With r2SCAN, we obtain for a neutral lithium interstitial defect (Liᵢ) in Al₆As₇Ga (No. 119) (28-atom cell) a largest shift of a host atom of 0.090 Å. With BEEF-vdW, we obtain for the (11-20) facet of CoFeMnNi (No. 156) (7.3 Å film) (remark: doubtful) a net moment of 0.98 μB/atom. Calculations on the (10-10) facet of Al₃Ge₂Mg₃Zn (No. 189) (11.7 Å film) with HSE06 yield a theoretical band gap of 0.00 eV. Calculations on Rb2HfF6 (P-3m1) with PBEsol yield a theoretical band gap of 7.26 eV. Calculations on the (101) surface of Ca3La4 (I4/mmm) (7.4 Å film) with r2SCAN+D3(BJ)+SOC (remark: doubtful) yield a density of states within about 0.2 eV of the Fermi level of 1.515 states/eV per atom. Calculations on HfPTe (Immm) with MACE-MPA-0 (machine-learned potential) yield a shear modulus (Hill average) of 34.90 GPa, a Young's modulus (Hill average) of 86.41 GPa, a Poisson's ratio (Hill average) of 0.238, a longitudinal speed of sound in a polycrystal of 3.528 km/s, a transverse speed of sound in a polycrystal of 2.068 km/s and an elastic Debye temperature of 240.5 K. Calculations on the (001) facet of Cu₂NiSn₄ (No. 12) (15.4 Å film) with r2SCAN+rVV10 yield a theoretical band gap of 0.00 eV. With LDA, we obtain for a two-dimensional (2D) nanosheet of Hf₂Pt₂S₃Se₅ (remark: doubtful) an ionization energy of 5.72 eV.